[DFT (r2SCAN)] B₄P₂AsSb (Pmm2, #25), neutral vacant B site (next to 2 As and 2 P), 32-atom host supercell: mean outward relaxation of the nearest neighbours around the defect = 0.054 angstrom, largest displacement of a host atom = 0.150 angstrom
[hybrid DFT (HSE06)] MgV2Ga4 (I4/mmm), neutral Ga vacancy, 28-atom cell, from the pure elements (remark: doubtful: it includes the strain energy of another functional's geometry): defect formation energy = 1.11 eV
[DFT (r2SCAN)] CaMg₆Cu₆ (C2/m, #12), neutral vacant Cu site (site 2 of 2), 26-atom host supercell: mean outward relaxation of the nearest neighbours around the defect = 0.007 angstrom, largest displacement of a host atom = 0.117 angstrom
[hybrid DFT (HSE06)] Zr₂InC (R3̄m, #166): mean density of states in a window of roughly ±0.4 eV centred on EF = 0.251 states/eV per atom